monoclinic Mg3O6W (Pc, #7)
functional: r²SCANh
calculated smallest direct gap: 4.65 eV
crystallographic density Dx: 5.79 g/cm3

tetragonal Te2Tl (001) (I4/mcm, #140), slab: large
functional: DFT-r2SCAN
COOH adsorption energy (r2SCAN): -0.50 eV
HCOO adsorption energy (r2SCAN): -0.60 eV
COOH adsorption energy minus HCOO adsorption energy with the r2SCAN meta-GGA functional: 0.1 eV

triclinic Cu5NO5 (02-1) (P-1, #2)
functional: r²SCAN+U+rVV10
remark: perhaps lowered by a distortion
surface energy σ: 1.53 J/m²

triclinic Ca2Cl3FILi (P-1, #2)
functional: r²SCAN+rVV10
crystallographic density Dx: 2.31 g/cm3
decomposition energy ΔEd (compound minus competing phases): 104 meV/atom
cohesion energy: 4.19 eV/atom